Crystal & Symmetry & System & Method & Remark & Result \\
\hline
PdAuSnSb (palladium gold tin antimonide) & P3m1 & - & PBEsol & - & min. optical phonon freq. at Γ (imag. as negative) 66.30 1/cm; phonon-induced electrical resistivity parallel to the basal plane at 300 K 12.79 uOhm cm; c-axis resistivity due to electron-phonon scattering at 300 K 20.51 uOhm cm; electron-phonon mass enhancement parameter λ 0.502; electron mean free path λ (300 K) 8.389 nm \\
ordered Sc$_{0.5}$Al$_{0.5}$N & P3m1 & (0001) biaxial strain, ε = -1.5% & PBEsol on HSE06 bands + SOC & - & mean mobility of electrons over crystal directions at 300 K 45.54 cm²/Vs; average electron mobility in the strained plane at 300 K 67.76 cm²/Vs; out-of-plane electron mobility at 300 K under in-plane strain 1.090 cm²/Vs \\
InGaPAs & R3m & - & r2SCAN+rVV10 & doubtful: it includes the strain energy of another functional's geometry & enthalpy of formation -0.39 eV/atom \\
Ti-Cu compound TiCu & P4/mmm & with the lattice vectors of TiGa & r2SCAN & - & net magnetization 0.49 Bohr magnetons per atom \\
ZrPtGe (zirconium platinum germanide) & F$\bar{4}$3m & - & PET-OMAD-S (machine-learned potential) & - & longitudinal acoustic velocity (polycrystalline average) 4.683 km/s; v$_{t}$ (polycrystal) 2.381 km/s; θ$_{D}$^el 296.6 K \\
hexagonal TaB$_{2}$ & - & - & r2SCAN & - & in-plane ρλ product 5.807 10⁻¹⁶ Ω m²; bulk resistivity × MFP, c direction 5.431 10⁻¹⁶ Ω m² \\
ordered Hf$_{0.5}$Zr$_{0.5}$N & P$\bar{6}$m2 & - & PBEsol & without LO-TO splitting & maximum zone-center phonon frequency (no LO-TO splitting) 653 1/cm \\
Ni-Sn-In compound Ni$_{3}$SnIn$_{2}$ & P$\bar{6}$m2 & - & MACE-MPA-0 (machine-learned potential) & without LO-TO splitting & maximum zone-center phonon frequency (no LO-TO splitting) 217 1/cm \\